r²SCAN gives the nickel tin phosphide NiSnP [#14] a modulus of elasticity in shear of 59 GPa and a Young's modulus of 152 GPa.
LDA gives the (0001) facet of nickel tin selenide Ni2SnSe3 [#164] (nonmagnetic calculation) a work function φ of 4.76 eV.
r²SCAN gives Mg3Ag2 [R-3m] a mean atomic volume of 18.7 Å³ per atom.
r²SCAN predicts that the (331) surface of Os [Fm-3m] has an E_surf of 3.41 J/m^2.
r²SCAN gives BZBP (Ba3ZnB5O10(PO4)) [#31] a volumetric mass density of 4.32 g/cm3, a decomposition energy (negative if stable) of -12 meV/atom and a cohesive energy of the solid of 6.23 eV/atom.
r²SCAN predicts that Ba4CaCrSi8B4O28(001) [#42] (remark: may be polar) has an E_surf of 1.26 J/m^2.
r²SCAN predicts that the manganese gallium carbide Mn3GaC [#221] has a volumetric mass density of 6.50 g/cm3, a decomposition energy (negative if stable) of -5 meV/atom, a cohesive energy of the solid of 4.19 eV/atom and a DOS(E_F) of 0.46 per eV per atom.
RPBE gives the (100) facet of barium platinum germanide BaPtGe3 [#107] an energy of oxygen adsorption with the revised Perdew–Burke–Ernzerhof (RPBE) functional of -0.68 eV, an E_ads of CO (RPBE) of -0.80 eV and a RPBE-calculated ΔE_ads(O) − ΔE_ads(CO) of 0.13 eV.